crystal; space group; case; functional; result
MnRh2Te2Se2; C2/m; 300 K; DFT (r2SCAN); "median heat-carrier speed in the least thermally conductive direction 1.0 km s⁻¹; median relaxation time τ of the heat carriers in the most thermally resistive direction 9.0 ps"
Co2Mn3O8; Pmn21; at 300 K; r2SCAN+U; "median heat-carrier speed in the least thermally conductive direction 3.0 km s⁻¹; median relaxation time τ of the heat carriers in the most thermally resistive direction 23 ps"
ordered Sn0.5Ge0.5Se; Pmc2_1; 600 K; r2SCAN+rVV10; "median heat-carrier speed in the least thermally conductive direction 1.3 km s⁻¹; median relaxation time τ of the heat carriers in the most thermally resistive direction 9.0 ps"
LiYW2O8; P2/c; 300 K; DFT (r2SCAN); "v_median of heat carriers along the axis of largest κ 1.9 km s⁻¹; median heat-carrier lifetime in the most thermally conductive direction 3.3 ps"
orpiment (As2S3); -; 300 K; r2SCAN+rVV10; "v_median of heat carriers along the axis of largest κ 1.9 km s⁻¹; median heat-carrier lifetime in the most thermally conductive direction 11 ps"
Ni2PtS6; C2/m; 300 K; r2SCAN+rVV10; "median heat-carrier speed in the least thermally conductive direction 1.4 km s⁻¹; median relaxation time τ of the heat carriers in the most thermally resistive direction 91 ps"
Rb2CoSe2; Ibam; 300 K; r2SCAN+rVV10; "median heat-carrier speed in the least thermally conductive direction 1.1 km s⁻¹; median relaxation time τ of the heat carriers in the most thermally resistive direction 5.0 ps"
YMoN3; Ama2; 600 K; DFT (r2SCAN); "v_median of heat carriers along the axis of largest κ 3.1 km s⁻¹; median heat-carrier lifetime in the most thermally conductive direction 2.4 ps"
NdBi2O4I; P4/mmm; 300 K; DFT (r2SCAN); "v_median of heat carriers along the axis of largest κ 1.6 km s⁻¹; median heat-carrier lifetime in the most thermally conductive direction 11 ps"
ordered W0.75Mo0.25Se2; P-6m2; 300 K; r2SCAN+rVV10; "v_median of heat carriers along the axis of largest κ 2.3 km s⁻¹; median heat-carrier lifetime in the most thermally conductive direction 48 ps"
Zr2Se; Pnnm; 600 K; DFT (r2SCAN); "v_median of heat carriers along the axis of largest κ 1.8 km s⁻¹; median heat-carrier lifetime in the most thermally conductive direction 5.5 ps"
C49 ZrSi2; -; 600 K; DFT (r2SCAN); "median heat-carrier speed in the least thermally conductive direction 3.4 km s⁻¹; median relaxation time τ of the heat carriers in the most thermally resistive direction 11 ps"
KPrS2; R-3m; 600 K; r2SCAN+rVV10; "v_median of heat carriers along the axis of largest κ 1.8 km s⁻¹; median heat-carrier lifetime in the most thermally conductive direction 4.1 ps"
RbKCa2Sb2; P4mm; 300 K; r2SCAN+rVV10; "v_median of heat carriers along the axis of largest κ 1.4 km s⁻¹; median heat-carrier lifetime in the most thermally conductive direction 5.9 ps"
MnZrSe4; C2/m; 300 K; r2SCAN+rVV10; "median heat-carrier speed in the least thermally conductive direction 1.2 km s⁻¹; median relaxation time τ of the heat carriers in the most thermally resistive direction 40 ps"
Pd2SnO6; C2/m; at 300 K; r2SCAN+rVV10; "median heat-carrier speed in the least thermally conductive direction 1.3 km s⁻¹; median relaxation time τ of the heat carriers in the most thermally resistive direction 43 ps"
Sr2NH; R-3m; 300 K; DFT (r2SCAN); "v_median of heat carriers along the axis of largest κ 2.0 km s⁻¹; median heat-carrier lifetime in the most thermally conductive direction 10 ps"
Ag2TeO4; C2/m; 600 K; DFT (r2SCAN); "median heat-carrier speed in the least thermally conductive direction 1.4 km s⁻¹; median relaxation time τ of the heat carriers in the most thermally resistive direction 2.9 ps"
KLaS2; R-3m; 300 K; r2SCAN+rVV10; "median heat-carrier speed in the least thermally conductive direction 1.6 km s⁻¹; median relaxation time τ of the heat carriers in the most thermally resistive direction 23 ps"
ordered W0.5Mo0.5Se2; P-6m2; 300 K; r2SCAN+rVV10; "v_median of heat carriers along the axis of largest κ 2.4 km s⁻¹; median heat-carrier lifetime in the most thermally conductive direction 43 ps"
BaNiP2O7; P-1; 300 K; r2SCAN+U; "v_median of heat carriers along the axis of largest κ 1.9 km s⁻¹; median heat-carrier lifetime in the most thermally conductive direction 5.8 ps"
RbNbOBr4; C2; 300 K; r2SCAN+rVV10; "v_median of heat carriers along the axis of largest κ 2.0 km s⁻¹; median heat-carrier lifetime in the most thermally conductive direction 2.2 ps"
low-temperature CrI3; -; 300 K; r2SCAN+U+rVV10; "median heat-carrier speed in the least thermally conductive direction 1.0 km s⁻¹; median relaxation time τ of the heat carriers in the most thermally resistive direction 25 ps"
GaSe2; P1; 300 K; r2SCAN+rVV10; "v_median of heat carriers along the axis of largest κ 1.6 km s⁻¹; median heat-carrier lifetime in the most thermally conductive direction 15 ps"